Calculated properties

Task: estimate the PBEsol ΔSCF on r2SCAN+rVV10 geometries result for a surface Ta atom (bonded to 3 N, and to N of the adsorbate; level with the adsorbate-free surface's top heavy atom) beside reacted NF3 (split into N (on Ta) and 3 × F (on Ta)) on clean cubic TaN(100) in a distorted geometry (coverage 0.65 per nm²) (remark: its lab check passed, but had no case like this; the thin slab distorts; the surface is metastable, as it has a lower form; the slab is probably too thin, so it may be 0.4 eV off; other products may be lower).
Answer: XPS chemical shift of Ta 4f7/2 from the substrate component -0.48 eV

Task: estimate the PBEsol ΔSCF on r2SCAN+rVV10 geometries result for a Ta atom (in C6H19N3OTa; bonded to 3 N and O, and to O of the surface) of the adsorbed product of the step O-Ta(NMe2)4* + H2O → O-Ta(NMe2)3(OH)* + HNMe2 (earlier: Ta(NMe2)5 binds at O-H and loses NMe2 as HNMe2) on α-cristobalite SiO2(101) with 4.9 single silanols per nm² (coverage 0.61 per nm²) (remark: not checked against measurements; the product may have lower forms; less sure for a transition metal in a compound).
Answer: core-level Ta 4f7/2 binding-energy shift (relative to Ta bonded to 5 N in gaseous Ta(NMe2)5) 1.33 eV